{"compound": "Sr₃CaAu₄", "space_group": "No. 229", "method": "DFT (r2SCAN)", "unscreened free-carrier plasma energy ħω_p [eV]": 5.87, "energy of the lowest-lying plasmon [eV]": 10.60, "Q_LSP (−ε′/ε″) at 633 nm": 0.99, "solar absorptivity of the opaque material [%]": 36, "luminous transmittance T_lum for a 10 nm thin film [%]": 67, "average interband ε₂ between 800 and 2500 nm": 5.4}
{"compound": "CaRu₂B₂", "space_group": "No. 15", "method": "DFT (r2SCAN)", "unscreened free-carrier plasma energy ħω_p [eV]": 2.39, "minimum unscreened plasma energy over polarizations [eV]": 2.07, "energy of the lowest-lying plasmon [eV]": 13.50, "solar absorptivity of the opaque material [%]": 50, "luminous transmittance T_lum for a 10 nm thin film [%]": 30, "width of the photon-energy range with hyperbolic dispersion [eV]": 0.00}
{"compound": "SrCu₂Zn₂", "space_group": "No. 139", "method": "DFT (r2SCAN)", "unscreened free-carrier plasma energy ħω_p [eV]": 6.14, "minimum unscreened plasma energy over polarizations [eV]": 5.08, "energy of the lowest-lying plasmon [eV]": 11.06, "Q_LSP (−ε′/ε″) at 633 nm": 1.6, "solar absorptivity of the opaque material [%]": 23, "luminous transmittance T_lum for a 10 nm thin film [%]": 35}
{"compound": "FeRhAl₂", "space_group": "No. 139", "method": "DFT (r2SCAN)", "unscreened free-carrier plasma energy ħω_p [eV]": 3.76, "minimum unscreened plasma energy over polarizations [eV]": 3.55, "energy of the lowest-lying plasmon [eV]": 19.88, "Q_LSP (−ε′/ε″) at 633 nm": 0.22, "solar absorptivity of the opaque material [%]": 45, "luminous transmittance T_lum for a 10 nm thin film [%]": 26}
{"compound": "SrAu₂In₂", "space_group": "No. 62", "method": "DFT (r2SCAN)", "unscreened free-carrier plasma energy ħω_p [eV]": 3.87, "minimum unscreened plasma energy over polarizations [eV]": 3.38, "energy of the lowest-lying plasmon [eV]": 11.05, "Q_LSP (−ε′/ε″) at 633 nm": 0.96, "solar absorptivity of the opaque material [%]": 32, "luminous transmittance T_lum for a 10 nm thin film [%]": 36}
{"compound": "Y₄SnPS₂", "space_group": "No. 10", "method": "DFT (r2SCAN)", "unscreened free-carrier plasma energy ħω_p [eV]": 3.62, "minimum unscreened plasma energy over polarizations [eV]": 3.57, "energy of the lowest-lying plasmon [eV]": 16.17, "solar absorptivity of the opaque material [%]": 62, "luminous transmittance T_lum for a 10 nm thin film [%]": 48, "width of the photon-energy range with hyperbolic dispersion [eV]": 0.00}
{"compound": "Ca₃Pt₂In₃", "space_group": "No. 189", "method": "DFT (r2SCAN)", "unscreened free-carrier plasma energy ħω_p [eV]": 4.44, "minimum unscreened plasma energy over polarizations [eV]": 3.97, "energy of the lowest-lying plasmon [eV]": 11.70, "Q_LSP (−ε′/ε″) at 633 nm": 0.90, "solar absorptivity of the opaque material [%]": 31, "luminous transmittance T_lum for a 10 nm thin film [%]": 39}
{"compound": "ScAu₄", "space_group": "No. 87", "method": "DFT (r2SCAN)", "unscreened free-carrier plasma energy ħω_p [eV]": 4.73, "minimum unscreened plasma energy over polarizations [eV]": 4.63, "energy of the lowest-lying plasmon [eV]": 11.00, "Q_LSP (−ε′/ε″) at 633 nm": 0.03, "solar absorptivity of the opaque material [%]": 43, "luminous transmittance T_lum for a 10 nm thin film [%]": 20}